Pd substituting for one Ti atom 4.5 Å beneath the Si-terminated (021) surface of C49-TiSi<sub>2</sub> (cell axes ordered a < c < b) was studied in BEEF-vdW on rescaled rev-vdW-DF2 geometries (remark: the same calculation in rev-vdW-DF2 missed its lab check on pure metals; the real surface would probably be partly covered by its own adatoms), where its E<sub>f</sub>(Pd_Ti) with respect to solid Pd and Ti equals 2.54 eV.